Simulation summary

WC run on HfSnMgO4 in Imma, orthorhombic (remark: doubtful: it includes the strain energy of another functional's geometry) finished: formation energy = -2.59 eV/atom
MACE-MPA-0 (machine-learned potential) run on Co13Fe3 in Amm2 finished: formation energy = 0.02 eV/atom
r2SCAN run on InCo3Y3 in Cmcm, orthorhombic finished: formation energy = -0.22 eV/atom
PBEsol run on IrNaS2 in P-3m1, trigonal finished: formation energy = -0.74 eV/atom
LDA run on BiSc2SbTe6 in Cm, monoclinic (remark: doubtful: it includes the strain energy of another functional's geometry) finished: formation energy = -0.67 eV/atom
LDA run on YGaF6 in Fm-3m finished: formation energy = -3.59 eV/atom
r2SCAN run on GaCu8Ca4GeAs6 in I-42m, tetragonal finished: formation energy = -0.57 eV/atom
r2SCAN run on GaLi2Ba in R-3m, rhombohedral finished: formation energy = -0.22 eV/atom